Simulation summary

formula, symmetry, case, functional, remark, result
Al3 Ga3 N7 Sc1, "Cm, no. 8", "neutral nitrogen vacancy defect (VN) (site 5 of 7), 42-atom cell, from the pure elements", PET-OMat-S+D3(BJ) (machine-learned potential), -, formation energy 3.33 eV
α-copper(I) gallium oxide, -, "molybdenum substituting for gallium (MoGa), 14.3% Mo", LDA+U, -, total magnetization of the cell 2.989 Bohr magnetons; maximum atom-resolved spin moment 2.237 Bohr magnetons
Hf1 Ni1 Pt2, "P4/mmm, no. 123", -, DFT (PBEsol), -, "near-Fermi-level density of states (DOS, window half-width ≈ 0.4 eV) 0.282 states/eV per atom"
Au1 Sc1 Si1 (11-20), "P-6m2, no. 187", 6.3 Å film, DFT-LDA, doubtful: it includes the strain energy of another functional's geometry, surface energy γ 1.80 J m-2
CdZn4S5, Imm2, "(010) surface, 9.6 Å film", Stillinger-Weber (force field), -, surface energy γ 1.15 J m-2
In3SbTe2 (indium antimony telluride), "Immm, no. 71", -, r2SCAN meta-GGA, -, cell volume per atom 29.4 Å^3/atom
Ni4 Ti3, "R-3, no. 148", "bismuth substituting for titanium (BiTi), 1 in 12", HSEsol, "doubtful: the cells may differ in a second way, such as a distortion that only some of them made, so their differences needn't come from the stated change", "near-Fermi-level density of states (DOS, window half-width ≈ 0.4 eV) 0.406 states/eV per atom"
ordered LiIn0.5Ga0.5Te2, "I-4, no. 82", "neutral gallium antisite on the lithium site (GaLi) (site 2 of 2), 40-atom cell, from the pure elements", vdW-DF2, doubtful: it includes the strain energy of another functional's geometry, formation energy 2.39 eV
Ag2ClBr, Fmm2, "(010) surface, 11.8 Å film", HSEsol, -, electron affinity χ 4.00 eV
CeAl2Ge2, P-3m1, "(11-20) surface, 8.5 Å film", MS-PBEl, -, "near-Fermi-level density of states (DOS, window half-width ≈ 0.2 eV) 0.814 states/eV per atom; maximum atom-resolved spin moment 1.069 Bohr magnetons"
Cu1 In2 Pd8, -, "(100)-oriented film, about 13 Å thick (on the ordered crystal's own axes), with Ag for the outermost In", HSE03, -, workfunction 4.54 eV
Eu2CoS2Te2O14, P-1, "Cl substituting for O (site 7 of 7), 1 in 28", r2SCAN meta-GGA, doubtful, total magnetization of the cell 31.83 Bohr magnetons; maximum atom-resolved spin moment 6.303 Bohr magnetons
B2 TiRu, "Pm-3m, no. 221", -, revTPSS, -, "near-Fermi-level density of states (DOS, window half-width ≈ 0.4 eV) 0.278 states/eV per atom"
C3 Mo1 Si2, "P6_3mc, no. 186", "phosphorus substituting for carbon (PC) (next to 3 Mo and 1 Si), 1 in 24", OFR2, -, "near-Fermi-level density of states (DOS, window half-width ≈ 0.4 eV) 0.318 states/eV per atom"
Na2Nb2Se3S, P3m1, "neutral H interstitial, 32-atom cell", HSE06 hybrid DFT, -, calculated max. energy gap near EF 0.776 eV; calculated highest occupied to lowest unoccupied eigenvalue gap 0.000 eV
Ge2Si5C, Cm, "(010) surface, 7.3 Å film", r2SCAN+D3(BJ)+SOC, -, calculated minimum direct band gap 0.578 eV